Formula & Space group & Case & Theory & Calculated largest energy gap near the Fermi level [eV] & Calculated E_gap (HOMO-LUMO) [eV] \\
\hline
AuC8Si7 & #8 & close pair & LDA & 0.658 & 0.000 \\